Computed values

r²SCAN gives rhombohedral Al$_3$GaSc$_3$N$_7$ in R3m (+1% uniaxial strain along [1-100]) a unit cell dimension a of 3.056 Å, a unit-cell edge length c of 51.48 Å, a crystal density of 4.621 g/cm^3, an average nearest-neighbor distance ⟨d$_{NN}$⟩ of 2.111 Å, a minimum distance from Al to its nearest neighbors of 2.076 Å and a longest Al–neighbour distance in the first coordination sphere of 2.128 Å.

PET-OMat-S (machine-learned potential) predicts that Mo2Ru3Ni3 in P-6m2 has a lowest Γ-point phonon frequency excluding acoustic modes (imaginary reported as negative) of 92.12 cm^-1.